Calculated properties

Compound; Space group; Theory; Remark; ΔHf [eV atom⁻¹]; lab value
Fe6GaTl; P4/mmm; optB86b-vdW; doubtful: it includes the strain energy of another functional's geometry; 0.14; -
HfGeSe; P4/nmm; PET-MAD-S 1.6 (machine-learned potential); -; -1.05; -
LaAsSb; P4/nmm; SevenNet-0 (machine-learned potential); -; -0.96; -
Fe2Au6Cu; C2/m; LDA; doubtful: it includes the strain energy of another functional's geometry; 0.14; -
Ni₂B; P6₃/mmc; HSE06; -; -0.02; Ni2B (tetragonal, I4/mcm): formation enthalpy -63.8 kJ/mol (298 K)
AcRuCoO₆; P312; r²SCAN; -; -1.93; -
VPt₂S₆; P3̄m1; rev-vdW-DF2; -; -0.62; -
TlF; Pbcm; r2SCAN+rVV10; -; -1.91; formation enthalpy -312.5 kJ/mol (298 K)